Computed values

Formula  Symmetry  Case  Theory  Remark  Result  measured
ZnNbF6  P312  (11-20) surface, 7.5 Å film  PBEsol  -  near-Fermi-level density of states (DOS, window half-width ≈ 0.2 eV) 1.060 states/eV per atom  -
Ag3Cu4  I4/mmm  -  HSE06  -  near-Fermi-level density of states (DOS, window half-width ≈ 0.2 eV) 0.234 states/eV per atom  -
Au$_2$CaIn  P6$_3$/mmc  -  HSE06  -  near-Fermi-level density of states (DOS, window half-width ≈ 0.2 eV) 0.327 states/eV per atom  -
LaPtGa2Al  Imm2  (100) surface, 17.0 Å film  r2SCAN  -  near-Fermi-level density of states (DOS, window half-width ≈ 0.2 eV) 0.545 states/eV per atom  -
Au3In2Sn  P21/m  (010) surface, 7.7 Å film  r2SCAN  doubtful  near-Fermi-level density of states (DOS, window half-width ≈ 0.2 eV) 0.390 states/eV per atom  -
DyMn₂Ge₂  I4/mmm  -  HSE06  -  near-Fermi-level density of states (DOS, window half-width ≈ 0.2 eV) 0.381 states/eV per atom; spin polarisation near the Fermi level -38.72 %; maximum local spin moment 5.063 μB  ordered moment 10.2 μB (for Dy)
Ni$_2$Pu$_2$Sn  P4/mbm  (100)-oriented surface, t$_{film}$ = 7.0 Å  HSE06  not the ground state  near-Fermi-level density of states (DOS, window half-width ≈ 0.2 eV) 0.423 states/eV per atom; spin polarisation near the Fermi level 44.86 %; maximum local spin moment 4.878 μB  -
Ag$_8$Al  I4/mmm  (100)-oriented surface, t$_{film}$ = 12.8 Å  r2SCAN  doubtful  near-Fermi-level density of states (DOS, window half-width ≈ 0.2 eV) 0.276 states/eV per atom  -
NiPt$_3$W  C2/c  -  r2SCAN  -  near-Fermi-level density of states (DOS, window half-width ≈ 0.2 eV) 0.791 states/eV per atom  -
Ru$_2$VZn  Fm-3m  (110)-oriented surface, t$_{film}$ = 8.4 Å  vdW-DF-cx  -  near-Fermi-level density of states (DOS, window half-width ≈ 0.2 eV) 0.838 states/eV per atom  -
AlCuNi  Cmcm  (001)-oriented surface, t$_{film}$ = 9.5 Å  PBEsol  -  near-Fermi-level density of states (DOS, window half-width ≈ 0.2 eV) 0.422 states/eV per atom  -
GeMoSi  P4/nmm  (100)-oriented surface, t$_{film}$ = 8.5 Å  HSE06  -  near-Fermi-level density of states (DOS, window half-width ≈ 0.2 eV) 0.318 states/eV per atom  -
Fe2MnGeN  I4/mcm  (100) surface, 7.7 Å film  PBEsol  not the ground state; doubtful  near-Fermi-level density of states (DOS, window half-width ≈ 0.2 eV) 0.849 states/eV per atom; spin polarisation near the Fermi level -27.86 %; maximum local spin moment 1.847 μB  -
Mo$_3$Ta$_3$W$_2$  Immm  (100)-oriented surface, t$_{film}$ = 8.0 Å  HSEsol  -  near-Fermi-level density of states (DOS, window half-width ≈ 0.2 eV) 0.638 states/eV per atom  -
Ge$_2$Nb$_3$  P4/mbm  (100)-oriented surface, t$_{film}$ = 13.6 Å  LDA  -  near-Fermi-level density of states (DOS, window half-width ≈ 0.2 eV) 0.659 states/eV per atom  -
Co$_2$Ga$_2$Y  P4/nmm  -  PBEsol  -  near-Fermi-level density of states (DOS, window half-width ≈ 0.2 eV) 0.681 states/eV per atom; arithmetic mean of the Voigt and Reuss shear moduli 38.62 GPa; E$_{Hill}$ 105.5 GPa; c$_{11}$ 184.9 GPa; c$_{12}$ 85.17 GPa; c$_{13}$ 116.8 GPa  -
CrO$_4$W  Cmmm  (010)-oriented surface, t$_{film}$ = 6.7 Å  PBEsol+SOC  not the ground state  near-Fermi-level density of states (DOS, window half-width ≈ 0.2 eV) 0.438 states/eV per atom; maximum local spin moment 3.096 μB; maximum absolute site-resolved orbital moment m$_{orb}$ 0.043 μB  -
In$_2$Pt  -  (101)-cut slab, ~11 Å thick, outermost In replaced by Cd  rev-vdW-DF2  -  near-Fermi-level density of states (DOS, window half-width ≈ 0.2 eV) 0.491 states/eV per atom  -
FeLiO$_6$Pb$_2$  -  (010)-cut slab, thickness t ≈ 8 Å (ordered-cell indices)  LDA  not the ground state  near-Fermi-level density of states (DOS, window half-width ≈ 0.2 eV) 0.283 states/eV per atom; spin polarisation near the Fermi level 5.53 %; maximum local spin moment 2.984 μB  -
Hf$_3$InZn$_2$  -  (101)-cut slab, ~12 Å slab cut parallel to {301} of the tetragonal parent structure, with Al occupying the outermost Zn sites  HSE06  -  near-Fermi-level density of states (DOS, window half-width ≈ 0.2 eV) 0.642 states/eV per atom  -
Ti5Mo  P-1  (110) surface, 5.3 Å film  mTASK  -  near-Fermi-level density of states (DOS, window half-width ≈ 0.2 eV) 1.002 states/eV per atom  -
LaFe2Si  R-3m  (11-20) surface, 4.0 Å film  r2SCAN+rVV10  -  near-Fermi-level density of states (DOS, window half-width ≈ 0.2 eV) 0.722 states/eV per atom; spin polarisation near the Fermi level -40.65 %; maximum local spin moment 2.720 μB  -
Cu$_2$Nb  I4/mmm  (110)-oriented surface, t$_{film}$ = 9.6 Å  HSE12s  -  near-Fermi-level density of states (DOS, window half-width ≈ 0.2 eV) 0.609 states/eV per atom  -
PtPdCu2  Fm-3m  (110) surface, 8.4 Å film  HISS+SOC  doubtful  near-Fermi-level density of states (DOS, window half-width ≈ 0.2 eV) 0.413 states/eV per atom  -
niobium tetrafluoride  I4/mmm  two-dimensional (2D) nanosheet, N = 2 layers  optPBE-vdW  doubtful: the average over energy may be far from the value at the Fermi level itself, and can even change the other way  near-Fermi-level density of states (DOS, window half-width ≈ 0.2 eV) 0.522 states/eV per atom  -
Zr2Si  P-62m  -  HSE06  -  near-Fermi-level density of states (DOS, window half-width ≈ 0.2 eV) 0.406 states/eV per atom  -
AuIrSn$_4$  -  (101)-cut slab, approx. thickness: 11 Å, orientation: {111} (parent cubic basis), substitution: Ge for outermost Sn  LDA  -  near-Fermi-level density of states (DOS, window half-width ≈ 0.2 eV) 0.412 states/eV per atom  -
HfO$_8$RuW$_2$  Cmm2  (010)-oriented surface, t$_{film}$ = 3.4 Å  PBEsol  -  near-Fermi-level density of states (DOS, window half-width ≈ 0.2 eV) 0.683 states/eV per atom  -
Co$_6$NiPd  P3m1  (11-20)-oriented surface, t$_{film}$ = 5.0 Å  r2SCAN  -  near-Fermi-level density of states (DOS, window half-width ≈ 0.2 eV) 0.856 states/eV per atom; maximum local spin moment 2.192 μB  -
MgNi2Al  Fm-3m  (110) surface, 10.3 Å film  LDA  -  near-Fermi-level density of states (DOS, window half-width ≈ 0.2 eV) 0.547 states/eV per atom  -
InPt$_2$Ti$_2$  P4/mbm  (100)-oriented surface, t$_{film}$ = 7.4 Å  vdW-DF-C09  -  near-Fermi-level density of states (DOS, window half-width ≈ 0.2 eV) 1.005 states/eV per atom  -
Pt$_5$Sc$_2$Zn  Pbam  (100)-oriented surface, t$_{film}$ = 5.6 Å  r2SCAN+SOC  -  near-Fermi-level density of states (DOS, window half-width ≈ 0.2 eV) 0.401 states/eV per atom  -